Computed values

Crystal	Space group	Functional	Palladium electric field gradient (V_zz) [×10²¹ V/m²]	Electric field gradient asymmetry η at the palladium nucleus	Unsigned quadrupole coupling constant (QCC) of Pd [MHz]	Highest-frequency Pd NQR line [MHz]
Ca2IrPdAl4	Amm2, orthorhombic	r²SCAN	7.16	0.39	114	33.3